DFT results

Within BLYP, the (010) surface of Na2CdCl4 (space group Pbam) (5.9 Å film) is found to have an electron affinity (EA) of 3.2 eV.
Ag3SnP7 (010) (space group No. 11) (11.0-Å-thick slab) was studied in r²SCAN+D3(BJ), where its electron affinity (EA) equals 5.0 eV.